At the r2SCAN+rVV10 level, Rb4CdSb2 [R-3m] shows a hole mass (in the ab plane) of 2.1 m_e and a hole mass (along c) of 18 m_e. At the r2SCAN+U level, ErCrO4 [I41/a] shows a bulk over shear modulus of 2.54, a longitudinal sound speed of 6.08 km/s, a transverse sound speed of 3.09 km/s, a mean sound speed of 3.46 km/s, a Debye temperature of 458 K and a minimum lattice thermal conductivity of 1.3 W/(m K).